First-principles data

PBEsol ΔSCF on r2SCAN+rVV10 geometries run on clean W(110) surface, surface W atom (bonded to 10 W, and to C and Al of the adsorbate; 0.1 Å above the adsorbate-free surface's top heavy atom) beside intact adsorbed AlMe2Cl, areal coverage of 0.88 per square nanometer (remark: its lab check passed, but had no case like this; at best metastable, as a reacted form is lower) finished: W 4f7/2 binding energy (referenced to the Fermi level, calibrated to one measured line) = 31.32 eV, W 4f7/2 binding energy shift relative to the substrate peak = -0.07 eV